Simulation summary

formula	symmetry	functional	lowest optical-branch frequency at the BZ center (negative for an imaginary mode) [1/cm]
Ba2BiTaO6	P21/c	MACE-MPA-0+D3(BJ) (machine-learned potential)	-185.5